SCAN predicts that V2Pt3 intermetallic (Immm) has a computed band gap of 0.00 eV.
DFT-PBEsol gives Be2SnSiP4 (I-4) a computed band gap of 0.77 eV.
DFT-HSE06 predicts that Sn2Re2Se5Te3 (P3m1) (pressure: 4 GPa) has a computed band gap of 0.00 eV.
DFT-HSE06 predicts that Na3Mn2BiO6 (sodium manganese bismuth oxide) (C2/m) has a computed band gap of 2.32 eV.